Crystal  Symmetry  Case  Theory  Remark  Result
TiV₂Ru  F-43m  at a pressure of 6 GPa  PET-MAD-S 1.6 (machine-learned potential)  -  wavenumber of the lowest-lying optical phonon at the Brillouin zone centre (negative if imaginary) 227.0 cm^-1
TlSbF₄  C2  -  HSE06 hybrid DFT  without LO-TO splitting  highest Γ-point phonon frequency 530 cm^-1
BaCa₂S₃  P-3m1  with the lattice vectors of BaSr₂S₃  HSE06 hybrid DFT  -  calculated bandgap energy 3.28 eV
CoV  Pm-3m  -  optB88-vdW+SOC  -  net spin moment 0.94 μ_B/atom